DFT results

Formula & Symmetry & Case & Functional & Result \\
\hline
Pb2AlTaO6 & Fm-3m & - & r2SCAN+rVV10 & K$_{0}$ 197 GPa \\
TiHfPb$_{2}$O$_{6}$ & I4mm & -2% equibiaxial strain in (100) & PET-OMAD-S+D3(BJ) (machine-learned potential) & strain-induced change in total energy 8.590 meV/atom; mean in-plane stress σ$_{∥}$ (positive = tensile) -5.527 GPa \\